DFT results

gaseous Sn(vinyl)4 (name: tetravinyltin) was studied in B2GP-PLYP-D3(BJ)//ωB97X-D3(BJ) (remark: not checked against measurements; the ion is at best metastable), where its adiabatic EA equals -0.40 eV and its VDE (anion) equals 0.81 eV.